Computed values

At the DD-PBE0 on HSE06 geometries level, Os substituting for Ga in wurtzite gallium mononitride [P6$_3$mc] (q = +3, S = 1, approx. C3v) shows a summed spin population Σρ(Ga) of 0.18 electrons, a summed spin population Σρ(N) of 0.74 electrons and a summed spin population Σρ(Os) of 1.08 electrons.
At the HSE06 level, Sr on Ga's site in beta-Ga2O3 [C2/m] (charge +1, spin 1, on the Ga site with 6 O at a mean 2.00 Å, about Cs symmetry) (remark: a lower, rearranged state exists) shows a summed spin population Σρ(Ga) of -0.03 electrons, a summed spin population Σρ(O) of 2.01 electrons and a summed spin population Σρ(Sr) of 0.02 electrons.
At the r²SCAN on HSE06 geometries level, Mg substituting for Ga paired with Mg substituting for Ga in cubic gallium monophosphide (defect charge -1, electron spin 1/2, point symmetry close to C_2v) (remark: probably depends on the cell's size) shows a summed spin population Σρ(Ga) of 0.04 electrons, a summed spin population Σρ(Mg) of 0.05 electrons and a summed spin population Σρ(P) of 0.91 electrons.